First-principles data

crystal & symmetry & functional & volume [Å³ per atom] \\
\hline
Y$_2$NF$_3$ & P$\bar{4}$m2, #115 & r2SCAN & 13.7 \\